Simulation summary

Formula, Case, Theory, Remark, Isotropic ⁶⁹Ga hyperfine interaction A_iso [MHz], ⁶⁹Ga principal hyperfine coupling (smallest in magnitude) [MHz], ⁶⁹Ga HFC tensor principal value of intermediate magnitude [MHz], ⁶⁹Ga hyperfine principal value (largest in magnitude) [MHz]
amorphous Ga-Zn-O with Ga:Zn = 5:1, "Ga atom (neighbours O at 1.86, 1.93 and 1.99 Å; nearest metal Ga at 2.94 Å; 3.07 Å from the defect) with the most spin in its sphere at an O vacancy holding one H (charge 0; as H on metal; the missing O was bonded to 2 Ga and 1 Zn; nearest metals Ga at 1.6 Å, Zn at 2.1 Å, Ga at 2.8 Å, Ga at 3.1 Å and Ga at 3.2 Å)", HSE06 on r2SCAN geometries, not checked against measurements; a learned potential made the glass; this method's Ga and In couplings were 30 to 70% too small in two measured radicals; the isotropic part lacks core polarization; this form is never the stable one in HSE06, 4083, 4020, 4023, 4206
amorphous Ga2O3, "Ga atom (neighbours O at 1.88, 1.93 and 1.94 Å; H at 1.54 Å; nearest metal Ga at 2.76 Å; 1.54 Å from the defect) at an O vacancy holding one H (charge 0; as H on metal; the missing O was bonded to 3 Ga; nearest metals Ga at 1.6 Å, Ga at 1.8 Å, Ga at 2.3 Å, Ga at 3.3 Å and Ga at 3.7 Å)", r2SCAN meta-GGA, not checked against measurements; a learned potential made the glass; this method's Ga and In couplings were 30 to 70% too small in two measured radicals; the isotropic part lacks core polarization; this form is never the stable one in HSE06, -95.0, -58.0, -112, -115
amorphous Ga-Zn oxide (Ga:Zn = 1:5), "Ga atom (neighbours O at 1.85, 1.86 and 1.88 Å; nearest metal Zn at 2.89 Å; 1.75 Å from the defect) with the most spin in its sphere at an O vacancy with one H 2.4 Å away (charge 0; as H on metal; the missing O was bonded to 1 Ga and 3 Zn; the metals nearest to the vacant site are Ga at 1.7 Å, Zn at 2.1 Å, Zn at 2.1 Å, Zn at 2.5 Å and Ga at 3.2 Å)", LAK on r2SCAN geometries, not checked against measurements; a learned potential made the glass; the isotropic part lacks core polarization; this form is never the stable one in HSE06, 2250, 2172, 2173, 2405
amorphous In-Ga-O with In:Ga = 1:2, "Ga atom (neighbours O at 1.82, 1.89 and 1.89 Å; H at 1.58 Å; nearest metal In at 2.87 Å; 1.58 Å from the defect) at an O vacancy holding one H (charge 0; as H on metal; the missing O was bonded to 1 In and 2 Ga; nearest metals Ga at 1.8 Å, Ga at 1.9 Å, In at 2.5 Å, In at 3.3 Å and Ga at 3.4 Å)", LAK on r2SCAN geometries, not checked against measurements; a learned potential made the glass; the isotropic part lacks core polarization; this form is never the stable one in HSE06, 671, 647, 648, 718